Compound, Space group, Case, Method, Remark, Energy of formation [eV/atom], experiment
Pd₃La₄O₁₀, "I4/mmm, No. 139", -, PBE, doubtful: it includes the strain energy of another functional's geometry, -1.93, -
ordered PbS₀.₇₅Se₀.₂₅, "R-3m, No. 166", -, PBEsol, -, -0.56, -
LiZr, "P4/nmm, No. 129", -, PET-OMat-S (machine-learned potential), -, 0.08, -
HfZrRe2Si2, P-62m, -, PBE, -, -0.77, -
TiZr₂Mo₂N₅, "R-3m, No. 166", -, PBEsol, -, -1.28, -
ordered MoS₀.₅Te₁.₅, "P3m1, No. 156", P3m1 order with 18% unlike pairs, PET-OMAD-S (machine-learned potential), doubtful: it includes the strain energy of another functional's geometry, -0.39, -
NiCuKF₅, "Imma, No. 74", -, PBE+U, -, -2.35, -
rock-salt VN, Fm-3m, -, PBE, -, -1.00, formation enthalpy = -217.2 kJ/mol (298 K)
CoRu, "Pm, No. 6", -, vdW-DF, doubtful: it includes the strain energy of another functional's geometry, 0.23, -
Lu₂LiNaO₄, "I-4m2, No. 119", -, AM05, -, -2.91, -
Ti₃C₂Sn MAX phase, -, -, PBE, doubtful: it includes the strain energy of another functional's geometry, -0.82, -
cubic calcium difluoride, -, -, PBEsol, -, -3.94, "formation enthalpy = -1220 kJ/mol, or -4.215 eV/atom (298 K)"
CoMnNa₂As₂, "P-4m2, No. 115", -, MACE-MPA-0 (machine-learned potential), -, -0.37, -
MnK₆Se₄, "P6₃mc, No. 186", spins ferromagnetic, PBEsol, -, -1.02, -
ordered In₀.₅Ga₀.₅N, "P3m1, No. 156", -, LDA, -, -0.43, -
Ba2BiTaO6, R-3, -, PBE, -, -2.54, -